Simulation summary

compound & case & functional & remark & average H–Ni ICOHP of added H bonded to 3 Ni [eV] & avg. H-Ni bond order from ICOBI, added H on 3 Ni \\
\hline
Ni(110) + 8.8 H/nm² (adsorbed on the bare surface) & 0.68 nm² cell & r2SCAN+rVV10 & from a provisional projection; its electronic state is in doubt & -1.53 & 0.21 \\